Computed values

DFT (LDA) gives Hf4RhPd (space group P4/mmm) a volume of 17.9 Å3/atom.
DFT (r2SCAN) predicts that Bi1 Ni6 V1 (space group #123) ((001)-plane biaxial strain: -3%) has a volume of 12.0 Å3/atom.